Calculated properties

compound & space group & method & volume [Å³ per atom] \\
\hline
BiSn$_{2}$SbSe$_{5}$ & Cm & PET-OMAD-S+D3(BJ) (machine-learned potential) & 26 \\